First-principles data

According to a calculation of effective masses (r2SCAN on HSE06's structure, without spin-orbit coupling), orthorhombic gallium(III) selenide (Imm2) has a mean hole mass of 0.88 mₑ, a density-of-states mass of the electrons of 0.18 mₑ, an electron mass in the lightest direction of 0.15 mₑ, an electron mass in the heaviest direction of 0.25 mₑ, an electrons' distance to the next band at their edge of 1.41 eV and a density-of-states mass of the holes of 1.48 mₑ.

At the a calculation of effective masses (r2SCAN on HSE06's structure, without spin-orbit coupling) level, ilmenite-type magnesium metagermanate shows a mean hole mass of 3.41 mₑ, a density-of-states mass of the electrons of 0.36 mₑ, an electron mass in the lightest direction of 0.35 mₑ, an electron mass in the heaviest direction of 0.40 mₑ, an electrons' distance to the next band at their edge of 3.06 eV and a density-of-states mass of the holes of 10.87 mₑ.

At the r2SCAN+rVV10, averaged at 300 K level, Ca2PI (R-3m) shows a mean hole mass of 1.91 mₑ.

At the r2SCAN+rVV10, averaged at 300 K level, KMn2AsSe (I4mm) shows a mean hole mass of 0.47 mₑ.

At the r2SCAN+rVV10, averaged at 300 K level, In2ZrS4Cl2 (C2/m) shows a mean hole mass of 0.98 mₑ.

At the r2SCAN+rVV10, averaged at 300 K level, Ba2CrS2Br2 (I4/mmm) shows a mean hole mass of 3.93 mₑ.

At the a calculation of effective masses (r2SCAN on HSE06's structure, without spin-orbit coupling) level, LiCa2Zn2P3 (P63/mmc) shows a mean hole mass of 0.48 mₑ, a density-of-states mass of the electrons of 0.55 mₑ, an electron mass in the lightest direction of 0.15 mₑ, an electron mass in the heaviest direction of 7.41 mₑ, an electrons' distance to the next band at their edge of 0.03 eV and a density-of-states mass of the holes of 0.77 mₑ.

According to a calculation of effective masses (r2SCAN on HSE06's structure, without spin-orbit coupling), Tl2Al2Sb2O7 (P-3m1) has a mean hole mass of 5.67 mₑ, a density-of-states mass of the electrons of 0.89 mₑ, an electron mass in the lightest direction of 0.53 mₑ, an electron mass in the heaviest direction of 0.66 mₑ, an electrons' distance to the next band at their edge of 1.12 eV and a density-of-states mass of the holes of 14.78 mₑ.

At the r2SCAN, averaged at 300 K level, calcite-type indium borate shows a mean hole mass of 1.82 mₑ.

At the r2SCAN+D4, averaged at 300 K level, tungsten(VI) oxide (WO3) (Cmcm) shows a mean hole mass of 1.74 mₑ.

According to a calculation of effective masses (r2SCAN on HSE06+D3's structure, without spin-orbit coupling), PdGeS3 (Pmma) has a mean hole mass of 0.71 mₑ, a density-of-states mass of the electrons of 0.72 mₑ, an electron mass in the lightest direction of 0.30 mₑ, an electron mass in the heaviest direction of 1.00 mₑ, an electrons' distance to the next band at their edge of 0.84 eV and a density-of-states mass of the holes of 0.85 mₑ.

At the a calculation of effective masses (r2SCAN on HSE06's structure, without spin-orbit coupling) level, Rb2TlSbBr6 (Fm-3m) shows a mean hole mass of 0.159 mₑ, a density-of-states mass of the electrons of 1.029 mₑ, an electron mass in the lightest direction of 0.307 mₑ, an electron mass in the heaviest direction of 0.307 mₑ, an electrons' distance to the next band at their edge of 0.00 eV and a density-of-states mass of the holes of 0.15 mₑ.

According to r2SCAN+rVV10, averaged at 300 K, TlAgSe (P4/nmm) has a mean hole mass of 0.56 mₑ.

According to r2SCAN+rVV10, averaged at 300 K, MgSc2Te2Br4 (C2/m) has a mean hole mass of 0.60 mₑ.

According to a calculation of effective masses (r2SCAN on HSE06's structure, without spin-orbit coupling), MgHfN2 (I41/amd) has a mean hole mass of 0.63 mₑ, a density-of-states mass of the electrons of 0.38 mₑ, an electron mass in the lightest direction of 0.20 mₑ, an electron mass in the heaviest direction of 1.38 mₑ, an electrons' distance to the next band at their edge of 2.43 eV and a density-of-states mass of the holes in r2SCAN of 1.34 mₑ.

According to r2SCAN, averaged at 300 K, Li3MgCd2Sb3 (Imm2) has a mean hole mass of 0.36 mₑ.

According to r2SCAN, averaged at 300 K, β-zirconium diiodide has a mean hole mass of 0.83 mₑ.

According to r2SCAN+rVV10, averaged at 300 K, CsHg2I5 (I4/mcm) has a mean hole mass of 2.24 mₑ.

According to r2SCAN+rVV10, averaged at 300 K, anti-Ruddlesden-Popper Ba4Sb2O has a mean hole mass of 0.37 mₑ.

At the r2SCAN+U+rVV10, averaged at 300 K level, Cs2NiVBr6 (Fm-3m) shows a mean hole mass of 3.47 mₑ.

According to a calculation of effective masses (r2SCAN on HSE06's structure, without spin-orbit coupling), SnP2S6 (R3) has a mean hole mass of 1.47 mₑ, a density-of-states mass of the electrons of 0.66 mₑ, an electron mass in the lightest direction of 0.57 mₑ, an electron mass in the heaviest direction of 1.15 mₑ, an electrons' distance to the next band at their edge of 2.37 eV and a density-of-states mass of the holes of 5.18 mₑ.

According to r2SCAN+D4, averaged at 300 K, HgAsO3 (P-31m) has a mean hole mass of 0.80 mₑ.

At the r2SCAN+rVV10, averaged at 300 K level, Ca5Sb2O2 (P4/mmm) shows a mean hole mass of 0.32 mₑ.

According to r2SCAN+rVV10, averaged at 300 K, LiAlSb (P-3m1) has a mean hole mass of 0.27 mₑ.

At the r2SCAN, averaged at 300 K level, rhombohedral double perovskite Ba2BiTaO6 shows a mean hole mass of 0.44 mₑ.

According to r2SCAN+rVV10, averaged at 300 K, Cs2BaSnTe4 (I-42m) has a mean hole mass of 1.72 mₑ.

According to a calculation of effective masses (r2SCAN on HSE06's structure, without spin-orbit coupling), CaGeN2 (I-42d) has a mean hole mass of 1.04 mₑ, a density-of-states mass of the electrons of 0.32 mₑ, an electron mass in the lightest direction of 0.29 mₑ, an electron mass in the heaviest direction of 0.35 mₑ, an electrons' distance to the next band at their edge of 1.29 eV and a density-of-states mass of the holes in r2SCAN of 1.27 mₑ.

According to a calculation of effective masses (r2SCAN on HSE06's structure, without spin-orbit coupling), YCd2SbO6 (R3) has a mean hole mass of 5.10 mₑ, a density-of-states mass of the electrons of 0.30 mₑ, an electron mass in the lightest direction of 0.30 mₑ, an electron mass in the heaviest direction of 0.31 mₑ, an electrons' distance to the next band at their edge of 3.74 eV and a density-of-states mass of the holes of 13.71 mₑ.

According to r2SCAN+rVV10, averaged at 300 K, Ba3Mn2Cd4Sb6 (P-3m1) has a mean hole mass of 0.42 mₑ.

According to r2SCAN+rVV10, averaged at 300 K, strontium gallium tantalate (Sr2GaTaO6) (I4/m) has a mean hole mass of 1.84 mₑ.

At the a calculation of effective masses (r2SCAN on HSE06+D3's structure, without spin-orbit coupling) level, Cu3Sn4Te2I7 (P3m1) shows a mean hole mass of 0.81 mₑ, a density-of-states mass of the electrons of 0.43 mₑ, an electron mass in the lightest direction of 0.24 mₑ, an electrons' distance to the next band at their edge of 0.34 eV, a density-of-states mass of the holes of 0.90 mₑ and a hole mass in the lightest direction of 0.54 mₑ.

According to r2SCAN+rVV10, averaged at 300 K, rubidium magnesium iodide (RbMgI3) (P63/mmc) has a mean hole mass of 1.01 mₑ.